hexagonal Al<sub>5</sub>Ba<sub>5</sub>Sn [P-6m2]; r2SCAN; bulk modulus B 32 GPa
La6C2NF3 [C2/m]; r2SCAN; bulk modulus B 83 GPa
BaLa3In2 [Pm]; r2SCAN; bulk modulus B 33 GPa
monoclinic Ag<sub>3</sub>S<sub>2</sub>SbSe<sub>2</sub> [C2]; r2SCAN+rVV10; bulk modulus B 39 GPa
tetragonal LaMg<sub>2</sub>Si<sub>2</sub> [I4/mmm]; r2SCAN; bulk modulus B 69 GPa
tetragonal Ca<sub>2</sub>Ge<sub>3</sub>Rh<sub>4</sub>Zn [P-4m2]; r2SCAN; bulk modulus B 127 GPa
monoclinic KO<sub>5</sub>TeV [P2<sub>1</sub>/c]; r2SCAN; bulk modulus B 34 GPa
tetragonal Ba<sub>2</sub>La<sub>4</sub>N<sub>2</sub>Sb<sub>3</sub> [I4/mmm]; r2SCAN+rVV10; bulk modulus B 55 GPa
tetragonal Ag<sub>3</sub>InLa<sub>2</sub>Zn<sub>4</sub> [P-4m2]; r2SCAN; bulk modulus B 74 GPa
orthorhombic AlGe<sub>3</sub>La<sub>3</sub> [Imm2]; r2SCAN; bulk modulus B 68 GPa
Y2Pt4InSi3 [P-4m2]; r2SCAN; bulk modulus B 151 GPa
hexagonal Si<sub>5</sub>Sr<sub>3</sub> [P-62m]; r2SCAN; bulk modulus B 49 GPa